Computed values

- (101) surface of α-cristobalite SiO₂ with a single-silanol density of 4.9 nm⁻², N atom (bonded to 2 C and Al; accepting an H bond from O; one of 2 alike) of intact adsorbed Al(NMe2)3, surface concentration Γ = 0.61 nm⁻²: r2SCAN ΔSCF on r2SCAN+rVV10 geometries (remark: not checked against measurements; at best metastable, as a reacted form is lower) core-level N 1s binding-energy shift (relative to N bonded to 2 C and Al in gaseous Al(NMe2)3) 0.12 eV, initial-state part of the N 1s shift (relative to N bonded to 2 C and Al in gaseous Al(NMe2)3) 0.74 eV, final-state (screening) part of the N 1s shift (relative to N bonded to 2 C and Al in gaseous Al(NMe2)3) -0.62 eV